When Mg2HgTe3 [Cc] is calculated with derived from AMSET without the carriers' screening of phonons (r²SCAN's bands fitted to HSE06's, with spin-orbit coupling), and from the phonons' Boltzmann equation (r²SCAN+rVV10), the ZT_max (p-type, T = 600 K, κph scaled from 300 K) is 0.666.

When LaIrSn [P-62m] is calculated with r2SCAN, the mass density is 10.80 g cm⁻³, the energy relative to competing phases is -57 meV per atom, the cohesive energy of the solid is 5.66 eV/atom and the total density of states (TDOS) at EF is 0.70 per eV per atom.